| Formula | Space group | Method | Bulk modulus B0 [GPa] |
|---|---|---|---|
| HfTi2P4 | Immm, orthorhombic | MACE-MPA-0 (machine-learned potential) | 138 |
| Ba2AgAl | R3m | r2SCAN | 13 |
| BiNbO4 | P2/c, monoclinic | SevenNet-0 (machine-learned potential) | 80 |
| Ta2CuCo3Ni2 | Cmmm, orthorhombic | PBEsol | 248 |